Computed values

Formula & Space group & Theory & V/N [Å³ per atom] \\
\hline
Ag$_2$I$_4$Te & I4/m & PBEsol & 35 \\
GePb$_5$Se$_6$ & P$\bar{6}$2m & HSE06 & 28 \\